Computed values

| Crystal | Symmetry | Functional | Remark | Result |
|---|---|---|---|---|
| BaCuAs2 | No. 166 | DFT (r2SCAN) | - | density 6.125 g/cm³; mean distance to the nearest neighbour 2.797 Å; lattice constant a 4.378 Å; lattice constant c 17.19 Å; mean distance from the Cu site to its 6 nearest neighbours 2.608 Å |
| NbVPd8 | No. 65 | DFT (r2SCAN) | - | density 11.04 g/cm³; mean distance to the nearest neighbour 2.732 Å; lattice constant a 3.899 Å; lattice constant b 19.77 Å; lattice constant c 3.883 Å; mean distance from the Pd site to its 12 nearest neighbours 2.776 Å |
| PtAu | No. 221 | DFT (r2SCAN) | - | density 19.83 g/cm³; mean distance to the nearest neighbour 2.773 Å; lattice constant a 3.202 Å; mean distance from the Au site to its 8 nearest neighbours 2.773 Å |
| CrW2 | No. 12 | DFT (r2SCAN) | - | density 15.99 g/cm³; mean distance to the nearest neighbour 2.637 Å; lattice constant a 9.223 Å; lattice constant b 4.334 Å; lattice constant c 5.339 Å; β of the conventional cell 125.2 ° |
| TaGeSi | No. 15 | DFT (r2SCAN) | - | density 10.12 g/cm³; mean distance to the nearest neighbour 2.567 Å; lattice constant a 4.860 Å; lattice constant b 8.750 Å; lattice constant c 4.976 Å; β of the conventional cell 119.1 ° |
| Ba2Ca2Au4As3P | Cm | DFT (r2SCAN) | - | density 7.941 g/cm³; mean distance to the nearest neighbour 2.794 Å; lattice constant a 18.68 Å; lattice constant b 4.454 Å; lattice constant c 7.721 Å; β of the conventional cell 114.4 ° |
| HfAuAl | No. 216 | DFT (r2SCAN) | - | density 11.02 g/cm³; mean distance to the nearest neighbour 2.701 Å; lattice constant a 6.237 Å; mean distance from the Hf site to its 4 nearest neighbours 2.701 Å |
| TiMo3S6Te2 | P3m1 | rVV10 | - | density 5.281 g/cm³; mean distance to the nearest neighbour 2.502 Å; lattice constant a 3.348 Å; lattice constant c 25.37 Å; mean distance from the Ti site to its 6 nearest neighbours 2.456 Å |
| SrS4 | No. 15 | DFT-PBEsol | - | density 3.350 g/cm³; mean distance to the nearest neighbour 2.214 Å; lattice constant a 6.055 Å; lattice constant b 9.396 Å; lattice constant c 7.523 Å; β of the conventional cell 90.29 ° |
| Pb3ZnSTe3 | No. 160 | hybrid DFT (HSE06) | doubtful: the cell may not be fully relaxed | density 7.731 g/cm³; mean distance to the nearest neighbour 3.021 Å; lattice constant a 4.364 Å; lattice constant c 43.05 Å; mean distance from the Zn site to its 6 nearest neighbours 2.941 Å |
| PtCuAl | Ama2 | DFT (r2SCAN) | - | density 11.66 g/cm³; mean distance to the nearest neighbour 2.608 Å; lattice constant a 4.419 Å; lattice constant b 4.595 Å; lattice constant c 8.012 Å; mean distance from the Pt site to its 12 nearest neighbours 2.686 Å |
| GaB4As4Sb | No. 44 | DFT (r2SCAN) | - | density 5.477 g/cm³; mean distance to the nearest neighbour 2.157 Å; lattice constant a 3.553 Å; lattice constant b 3.558 Å; lattice constant c 25.64 Å; mean distance from the As site to its first shell of neighbours 2.123 Å |
| Y3Si2 | No. 166 | r2SCAN+D3(BJ) | - | density 3.652 g/cm³; mean distance to the nearest neighbour 2.820 Å; lattice constant a 4.155 Å; lattice constant c 29.46 Å; mean distance from the Si site to its 6 nearest neighbours 2.866 Å |
| Ga3BNSb3 | No. 38 | DFT-PBEsol | - | density 5.950 g/cm³; mean distance to the nearest neighbour 2.130 Å; lattice constant a 3.772 Å; lattice constant b 7.856 Å; lattice constant c 11.29 Å; mean distance from the Sb site to its first shell of neighbours 2.253 Å |
| Cs2NaCdF6 | Fm-3m | DFT-PBEsol | - | density 4.851 g/cm³; mean distance to the nearest neighbour 2.359 Å; lattice constant a 8.902 Å; mean distance from the Na site to its 6 nearest neighbours 2.310 Å |
| Hg2BrI | P42cm | r2SCAN+D3(BJ) | - | density 7.679 g/cm³; mean distance to the nearest neighbour 2.911 Å; lattice constant a 4.228 Å; lattice constant c 14.71 Å; mean distance from the Hg site to its 2 nearest neighbours 2.915 Å |
| LuInGa | No. 187 | DFT-PBEsol | - | density 9.490 g/cm³; mean distance to the nearest neighbour 2.837 Å; lattice constant a 4.630 Å; lattice constant c 3.388 Å; mean distance from the Lu site to its 12 nearest neighbours 3.165 Å |
| Zr3S4Se2 | No. 12 | r2SCAN+D3(BJ) | - | density 4.335 g/cm³; mean distance to the nearest neighbour 2.577 Å; lattice constant a 13.68 Å; lattice constant b 3.708 Å; lattice constant c 8.742 Å; β of the conventional cell 104.7 ° |
| Y3PdAg2 | P4/mmm | DFT (r2SCAN) | - | density 7.087 g/cm³; mean distance to the nearest neighbour 3.084 Å; lattice constant a 3.565 Å; lattice constant c 10.86 Å; mean distance from the Ag site to its 14 nearest neighbours 3.327 Å |
| BaTiAs2S8 | No. 147 | hybrid DFT (HSE06) | - | density 3.492 g/cm³; mean distance to the nearest neighbour 2.299 Å; lattice constant a 6.070 Å; lattice constant c 8.814 Å; mean distance from As to its 4 nearest neighbours 2.180 Å |
| CoIr3Sb4Te4 | No. 146 | hybrid DFT (HSE06) | - | density 10.51 g/cm³; mean distance to the nearest neighbour 2.608 Å; lattice constant a 8.997 Å; lattice constant c 11.04 Å; mean distance from Ir to its 6 nearest neighbours 2.651 Å; mean distance from Co to its 6 nearest neighbours 2.592 Å |
| In3GaAlP5 | No. 160 | DFT (r2SCAN) | - | density 4.202 g/cm³; mean distance to the nearest neighbour 2.438 Å; lattice constant a 4.050 Å; lattice constant c 49.74 Å; mean distance from the P site to its 4 nearest neighbours 2.484 Å |
| TiAuCl6 | No. 2 | r2SCAN+D3(BJ) | - | density 4.039 g/cm³; mean distance to the nearest neighbour 2.349 Å; lattice constant a 5.850 Å; lattice constant b 6.375 Å; lattice constant c 6.414 Å; mean distance from the Ti site to its 6 nearest neighbours 2.353 Å |
| PbHg2Zn2Se5 | No. 119 | hybrid DFT (HSE06) | - | density 6.604 g/cm³; mean distance to the nearest neighbour 2.611 Å; lattice constant a 4.257 Å; lattice constant c 31.47 Å; mean distance from the Pb site to its 4 nearest neighbours 2.931 Å |